Computed values

formula; space group; case; method; remark; result; measured
BaAuZn2Si; I4mm; -; PET-OMat-S (machine-learned potential); -; "modulus of rigidity (Hill average) 25.20 GPa; E_VRH 65.99 GPa; second-order elastic constant C11 90.61 GPa; second-order elastic constant C12 32.07 GPa; second-order elastic constant C13 46.94 GPa; second-order elastic constant C33 87.54 GPa"; -
wurtzite-stannite CZGS; -; Co incorporated on the Cu sublattice (Co_Cu), Co doping level: 25%; HISS; -; "calculated widest gap in the density of states around E_F 1.827 eV; calculated gap between the highest occupied and lowest unoccupied levels 1.827 eV; total magnetic moment per cell 2 μB; largest atomic spin magnetic moment 1.863 μB"; undoped Cu2ZnGeS4 (orthorhombic, Pmn21): band gap 2.2 eV
PdSiS3; C2/m, no. 12; -; r2SCAN+rVV10; -; mean separation ⟨d⟩ between palladium and its 4 closest neighbors 2.334 angstrom; -
NbIr; Pmma, no. 51; Mg incorporated on the Nb sublattice (Mg_Nb) (site 2 of 2), 1 in every 12 substituted; HSE06; doubtful: this method may have relaxed the cell to another structure than the given one; energy of substitution 0.20 eV; -
TaW2S5Se; Cm, no. 8; -; HSE06+D3(BJ); -; "electronic density of states near the Fermi level (within about 0.4 eV) 0.286 states/eV per atom; modulus of rigidity (Hill average) 54.73 GPa; E_VRH 131.5 GPa; polycrystalline Poisson's ratio ν (Hill average) 0.201"; -
Cd4HgTeSSe3; Pm; -; PBEsol; -; average volume per atom 28.8 Å³/atom; -
Rb2PdCl3I; Amm2; -; sX-LDA; -; calculated lowest direct band-gap energy E_dir 2.001 eV; -
TiPd4; I4/m, no. 87; (001) face, thickness t = 7.7 Å; r²SCAN; -; electronic density of states near the Fermi level (within about 0.2 eV) 0.698 states/eV per atom; -
Zr6C3O2; C2/m, no. 12; -; r2SCAN+rVV10; -; calculated E_gap 0.00 eV; -
GaAl2P2Sb; Cm, no. 8; -; HSE06; -; calculated E_gap 1.44 eV; -
Zn2SiGeP4; I-4, no. 82; -; PBEsol; -; ΔE_f -0.27 eV/atom; -
RuAl6Si2; P-62m; -; r2SCAN+SOC; -; average volume per atom 15.8 Å³/atom; -